| Formula | Symmetry | System | Functional | Result | experiment |
|---|---|---|---|---|---|
| NaCl-type HfC | - | (110) in-plane biaxial strain of +3% | r²SCAN | atomic volume 13 Å³/atom | - |
| ordered InGa0.5Al0.5O3 | R3 | - | r²SCAN | formation energy from the elements -2.2 eV atom⁻¹ | - |
| Sn3GeSi2 | P3m1 | - | SevenNet-l3i5 (machine-learned potential) | formation energy from the elements 0.1 eV atom⁻¹ | - |
| MoSTe | R3m | - | HSE06@PBE | calculated electronic band gap 0.7 eV | - |
| CuAu-type In0.5Ga0.5As | - | (001) in-plane biaxial strain of -0.75% | PBE | length of lattice vector a 4.187 Å; c lattice constant 6.029 Å; theoretical density 5.252 g cm⁻³; average distance from each atom to its closest neighbor 2.550 Å; shortest In nearest-neighbour distance 2.645 Å; longest In bond length in the first coordination shell 2.645 Å | - |
| MoCoP | Pnma | - | PBE | formation energy from the elements -0.6 eV atom⁻¹ | - |
| PdCo5 | P-6m2 | (11-20) in-plane biaxial strain of +1.2% | PET-OMat-S (machine-learned potential) | energy relative to the unstrained structure 3.440 meV per atom; mean in-plane stress σ_∥ (positive = tensile) 3.889 GPa | - |
| CoNiAl2 | P4/mmm | +4.5% shear strain between [100] and [001] | PBE | net magnetization 0.1 μ_B/atom | - |
| hexagonal BaCl2 | - | - | PBEsol | length of lattice vector a 7.978 Å; c lattice constant 4.582 Å; theoretical density 4.107 g cm⁻³; average distance from each atom to its closest neighbor 3.108 Å; shortest Ba nearest-neighbour distance 3.014 Å; longest Ba bond length in the first coordination shell 3.326 Å | a = 8.113, c = 4.675 Å (hexagonal); BaCl2 (Pnma): density 3.87 g/cm³ |
| monoclinic NiWO4 | - | - | r²SCAN | shortest O nearest-neighbour distance 1.812 Å; longest O bond length in the first coordination shell 2.117 Å | - |
| ordered Ge0.25Si0.75O2 | P2/m | - | GLLB-SC | calculated electronic band gap 5.9 eV | - |
| TiVO4 | P-421m | - | r²SCAN | net magnetization 0.2 μ_B/atom | - |
| TiMo2C3 | P-6m2 | (0001) in-plane biaxial strain of +3% | PBE | calculated electronic band gap 0.0 eV | - |
| ordered ReTe1.5S0.5 | - | 2D sheet | PBE | near-Fermi-level density of states (DOS, window half-width ≈ 0.2 eV) 0.231 states/eV per atom | - |
| TaTiO4 | P21/c | - | vdW-DF-cx | near-Fermi-level density of states (DOS, window half-width ≈ 0.4 eV) 0.505 states/eV per atom; spin polarization ratio near the Fermi energy 72.55 %; maximum local spin moment 0.723 μ_B | - |
| AuCuSn2 | P3m1 | - | PET-OMat-S (machine-learned potential) | lowest zone-center optical phonon frequency (negative if imaginary) 31.83 cm⁻¹ | - |